Compound & Space group & Theory & Result \\
\hline
MoNi4 & I4/m & SevenNet-l3i5 (machine-learned potential) & ΔH$_f$ -0.12 eV per atom \\
LaMnO$_6$Sb & P312, No. 149 & r2SCAN meta-GGA & net spin moment 0.33 Bohr magnetons per atom \\